Sr<sub>5</sub>MgS<sub>6</sub> (strontium magnesium sulfide) (C2/m, monoclinic), uniaxially strained by -1.2% along [010] by PET-OMat-S (machine-learned potential) (remark: without LO-TO splitting) => highest-frequency Γ mode without LO–TO splitting 259 cm^-1
Hg<sub>2</sub>SiS<sub>4</sub> (I-4, tetragonal) by LMBJ => effective mass of electrons 0.32 mₑ
AgHg2InSe4 (I-42m), -1% biaxial strain in the (001) plane by rev-vdW-DF2 (remark: without LO-TO splitting) => highest-frequency Γ mode without LO–TO splitting 192 cm^-1
MgCdO<sub>2</sub> (magnesium cadmium oxide) (R3m, rhombohedral) by PBEsol+D3(BJ) => formation energy from the elements -1.84 eV/atom